First-principles data

Task: estimate the r2SCAN result for cubic BaSiCl6 (Fm-3m).
Answer: ΔHf -1.7 eV per atom

Q: What does PBEsol give for tetragonal AuAg (I4_1/amd)?
A: The ΔHf is -0.1 eV per atom.
Experimentally, Ag0.5Au0.5 (alloy, Fm-3m) has a formation enthalpy of -0.95 kcal/mol (solid solution).

Q: What does r²SCAN+D4 give for monoclinic HgTeSeS (C2/m) (remark: doubtful: it includes the strain energy of another functional's geometry)?
A: The ΔHf is -0.1 eV per atom.

Q: What does PBEsol give for tetragonal MoNi (P4/nmm)?
A: The ΔHf is 0.1 eV per atom.